formula & symmetry & method & shear modulus G [GPa] & E [GPa] \\
\hline
Li$_{3}$Al$_{3}$SiTe$_{4}$Se$_{4}$ & P2 & r²SCAN+rVV10 & 16 & 41 \\